Calculated properties

Ir2 O9 Ra4 (P-3m1, No. 164), transition: Curie
functional: r2SCAN fit to orders, Monte Carlo
Curie temperature from exchange parameters fitted to energies of magnetic configurations: 268 K